Calculated properties

Task: estimate the DFT (r2SCAN) result for Y2Ru2Sn (C2/c).
Answer: shear modulus G 40.4 GPa, E 108 GPa, Poisson's ratio (μ) 0.33, calculated density 7.68 g/cm3, K 106 GPa and Ranganathan–Ostoja-Starzewski anisotropy index 0.39

Q: What does DFT (r2SCAN) give for lithium thallium fluoride (LiTl4F5) (I4/m, No. 87)?
A: The energy spacing of the two uppermost valence bands is 0.65 eV.